First-principles data

[r2SCAN] IrCuO4 in #65: elongation ratio of the Wulff shape = 1.15, equilibrium morphology flatness = 1.66, area fraction of the dominant facet family in the Wulff shape = 42 %, weighted surface energy γ̄ (Wulff shape) = 0.95 J/m², energy of formation for a particle 5 nanometres in size = -0.655 eV/atom